First-principles data

| compound | case | functional | remark | log10 of the rate of crossing the barrier in s⁻¹ (from the gas at 1 Torr, per free site, 25 °C) | log10 of the rate of crossing the barrier in s⁻¹ (from the gas at 1 Torr, per free site, 250 °C) | log10 of the rate of crossing the barrier in s⁻¹ (from the gas at 1 Torr, per free site, 600 °C) |
|---|---|---|---|---|---|---|
| α-cristobalite SiO2(101) with 4.9 single silanols per nm² | etch step (*CH2)SiF(CH3)2 + HCl(g) → *CH3 + SiClF(CH3)2(g) (HCl breaking the last Si-C back bond), 1.63 nm² cell | transition-state theory on RPBE//r2SCAN+rVV10 | r2SCAN+rVV10 missed its lab check on barriers | -27.3 | -14.6 | -7.7 |